First-principles data

crystal & symmetry & system & method & remark & result \\
\hline
Ta$_{2}$N & #164 & unsupported 1.17-nm-thick nanosheet with (01-11) faces, made, 15-atomic-layer slab, Ta-terminated on both sides, unrelaxed spacing of 0.18 Å to the subsurface N layer & r²SCAN & - & optimized spacing between atomic layers 1 and 2 counted from the top surface (negative since the layers have crossed) -0.129 Å; geometry-optimised interlayer separation (layers 2 and 3 from the top) 0.350 Å; geometry-optimised interlayer separation (layers 3 and 4 from the top) 1.998 Å \\
PtAl & #198 & unsupported 1.22-nm-thick nanosheet with (100) faces, made, 10 atomic layers, both surfaces ending in Al/Pt, truncated 0.92 Å above the next Al/Pt layer, ordered top-side O adsorbate layer, 4.2 × 10¹⁴ atoms/cm² & r²SCAN & - & geometry-optimised interlayer separation (layers 1 and 2 from the top) 0.770 Å; geometry-optimised interlayer separation (layers 2 and 3 from the top) 1.661 Å; geometry-optimised interlayer separation (layers 3 and 4 from the top) 0.908 Å \\
MoSi$_{2}$ & #139 & unsupported 1.17-nm-thick nanosheet with (001) faces, made, 9 atomic layers, Si termination top and bottom, bulk-truncated d$_{12}$(Si–Mo) = 1.29 Å, ordered N adatoms (9.7 nm⁻²) on the top face only & r²SCAN & - & geometry-optimised interlayer separation (layers 1 and 2 from the top) 1.329 Å; geometry-optimised interlayer separation (layers 2 and 3 from the top) 1.262 Å; geometry-optimised interlayer separation (layers 3 and 4 from the top) 1.330 Å \\
OsSi & #221 & unsupported 0.44-nm-thick nanosheet with (100) faces, made, 3-layer slab, Si-terminated on both sides & r²SCAN & - & geometry-optimised interlayer separation (layers 1 and 2 from the top) 1.452 Å; geometry-optimised interlayer separation (layers 2 and 3 from the top) 1.452 Å \\
TaP & #109 & unsupported 1.83-nm-thick nanosheet with (100) faces, made, 11-atomic-layer-thick film & r²SCAN & magnetic here, unlike the bulk, perhaps spuriously & geometry-optimised interlayer separation (layers 1 and 2 from the top) 1.580 Å; geometry-optimised interlayer separation (layers 2 and 3 from the top) 1.694 Å; geometry-optimised interlayer separation (layers 3 and 4 from the top) 1.658 Å \\
Os$_{2}$Al$_{3}$ & #139 & unsupported 0.67-nm-thick nanosheet with (101) faces, made, 11 atomic layers, symmetric Al termination, as-cut d$_{12}$ = 0.59 Å to the subsurface Al layer & r²SCAN & - & geometry-optimised interlayer separation (layers 1 and 2 from the top) 0.320 Å; geometry-optimised interlayer separation (layers 2 and 3 from the top) 0.648 Å; geometry-optimised interlayer separation (layers 3 and 4 from the top) 0.428 Å \\
Ru$_{2}$Al$_{3}$ & #139 & unsupported 1.43-nm-thick nanosheet with (001) faces, made, 10-atomic-layer slab, Al-terminated on both sides, unrelaxed spacing of 1.26 Å to the subsurface Ru layer & r²SCAN & - & geometry-optimised interlayer separation (layers 1 and 2 from the top) 1.161 Å; geometry-optimised interlayer separation (layers 2 and 3 from the top) 1.556 Å; geometry-optimised interlayer separation (layers 3 and 4 from the top) 1.486 Å \\
Al3Zr & I4/mmm & free-standing 3.66 nm thick (001) film, D023 structure, 25 atomic layers, both faces Al-terminated and cut 2.14 Å above the next Al/Zr layer & r²SCAN & - & geometry-optimised interlayer separation (layers 1 and 2 from the top) 2.087 Å; geometry-optimised interlayer separation (layers 2 and 3 from the top) 0.052 Å; geometry-optimised interlayer separation (layers 3 and 4 from the top) 2.060 Å \\